hybrid DFT (HSE06) predicts that CaBeAlPN4 (P31, #144) has a calculated smallest direct gap of 5.14 eV.

DFT (r2SCAN) gives the (10-10) surface plane of Sc3Ti2Si3 (P63/mcm, #193) a non-dissociative CH4 adsorption energy with the r2SCAN functional of -0.22 eV.

hybrid DFT (HSE06) gives AlSi3C3N (P3m1, #156) a total magnetic moment per atom of 0.00 μB per atom.

hybrid DFT (HSE06) gives Mg3Ga8Al2Sn3P16 (P23, #195) a calculated band gap Eg of 2.30 eV.

hybrid DFT (HSE06) predicts that NdAlO3 (R-3c, #167) (remark: 4f levels left out) has a calculated smallest direct gap of 5.79 eV and a calculated E_gap with SO coupling of 5.71 eV.

DFT (r2SCAN) predicts that La6MoO12 (R-3, #148) has a total magnetic moment per atom of 0.00 μB per atom.

DFT (r2SCAN) gives VWC (Pna21) a ρ of 11.75 g/cm3, an energy above the convex hull of competing phases of 74 meV/atom, a cohesive energy Ec of 7.10 eV atom⁻¹ and a DOS(EF) of 0.52 per eV per atom.

DFT (r2SCAN) gives LiZn3InS5 (P1, #1) a ΔHf of -1.02 eV atom⁻¹.

r2SCAN+rVV10 predicts that the (1 0 0) surface plane of LiGeSeS (P21/c, #14) (atoms: as cut) has a semilocal IP of 4.52 eV and a CBM depth below vacuum (semi-local functional) of 2.52 eV.

HSE06 with spin-orbit coupling where it matters, averaged at 300 K, over all directions gives MgBe2Se3 (Imm2, #44) a HSE06 mean hole effective mass mh* of 0.62 mₑ.

hybrid DFT (HSE06) gives the point defect V_O (q = 0) in Cs4BeGa3Ti3O12(AsO4) (P21, #4) (under oxygen-rich conditions) an energy of formation of 2.39 eV.

DFT (r2SCAN) gives Sc2TiO5 (Pnma, #62) a ΔHf of -3.63 eV atom⁻¹.

DFT (r2SCAN) gives Ta4CrSi3 (I4/mcm, #140) a ΔHf of -0.56 eV atom⁻¹.

DFT (r2SCAN) predicts that Ti8Nb3SbO26 (P1, #1) has a volume per atom of 11.0 Å3/atom.

hybrid DFT (HSE06) gives Sc3Ga5O12 (Ia-3d, #230) a calculated smallest direct gap of 5.45 eV, a calculated E_gap with SO coupling of 5.45 eV, a ρ of 5.26 g/cm3 and an energy above the convex hull of competing phases of 58 meV/atom.

the study of a defect (r2SCAN, against HSE06's band edges) gives the point defect Si_Al in CdInAlGeP4 (I-4, #82) an E_f(defect) at EF = (EV + EC)/2 for the most favorable chemical potentials of 0.01 eV.

the study of adsorption in HSE06 (starting from r2SCAN's structures) gives the (0 0 1) surface plane of Y4Pt9Al27 (C2/m, #12) a HSE06 adsorption energy of CO of -0.87 eV.

r2SCAN+rVV10 predicts that Ba7Ta6O21 (R-3m, #166) has a shear modulus G of 78 GPa and a modulus of elasticity of 199 GPa.

r2SCAN+rVV10 predicts that the (10-11) surface plane of SrLu2Ga2OS6 (P312, #149) (remark: may be polar) has a surface formation energy of 0.75 J/m^2.

DFT (r2SCAN) gives the (11-20) surface plane of LiFeIr3Al (P-6, #174) a surface formation energy of 1.91 J/m^2.

DFT (r2SCAN) predicts that Cs2K (P42/mnm, #136) has a ΔHf of 0.01 eV atom⁻¹.

DFT (r2SCAN) predicts that KB21H18 (P63/m) has a ρ of 1.23 g/cm3, an energy above the convex hull of competing phases of -4 meV/atom and a cohesive energy Ec of 4.52 eV atom⁻¹.

the study of a defect (r2SCAN+rVV10, against HSE06's band edges) gives the point defect Pb_Bi in NaYBi2MgI12 (P312, #149) an E_f(defect) at EF = (EV + EC)/2 for the most favorable chemical potentials of 0.37 eV.

a learned potential, harmonic, on a structure that the potential relaxed and DFT didn't predicts that Lu7Pd6 (Pmmm, #47) has a lowest Γ-point optical phonon frequency from a machine-learned potential (negative if imaginary) of -17 1/cm, a highest Γ-point phonon frequency without LO-TO splitting (machine-learning potential) of 142 1/cm, a lowest vibrational wavenumber among modes that double the unit cell (machine-learned force field, negative when imaginary) of -17 1/cm, a MLIP minimum phonon frequency ω_min (negative if imaginary, otherwise 0) of -17 1/cm and a highest phonon frequency from a machine-learned interatomic potential of 143 1/cm.

r2SCAN+rVV10 gives the (1 1 0) surface plane of RbCoSe2 (C2/c, #15) a surface formation energy of 0.25 J/m^2.

hybrid DFT (HSE06) gives Li2GaBS4 (I-4, #82) a calculated band gap Eg of 4.04 eV.

DFT (r2SCAN) gives the (1 1 2) surface plane of BaCa2Zn3Te2O12 (I41/acd, #142) (remark: may be polar) a surface formation energy of 1.20 J/m^2.

DFT (r2SCAN) gives Zr3Nb3CN5 (P4mm) a total magnetic moment per atom of 0.00 μB per atom.

DFT (r2SCAN) predicts that the (10-10) surface of AlVN2 (P63/mmc) has a vacuum work function of 3.32 eV.

DFT (r2SCAN) predicts that Sc8B8N3Cl (P3m1) has an area-averaged γ of the equilibrium crystal shape (ECS) of 0.80 J/m^2, a surface area fraction of the dominant form on the equilibrium crystal shape of 76 %, a particle flatness (Wulff model) of 6.17, an elongation of the equilibrium crystal habit of 1 and a 5 nm particle formation energy of -1.219 eV atom⁻¹.

the study of adsorption in HSE06+D4 (starting from r2SCAN+rVV10's structures) predicts that the (1 0 2) surface plane of HgAl2S4 (P-42c, #112) (slab: large) has a HSE06-D4 adsorption energy of CO of -0.87 eV.

DFT (r2SCAN) gives Ti2ZnO (Cmcm, #63) a bulk elastic modulus of 158 GPa.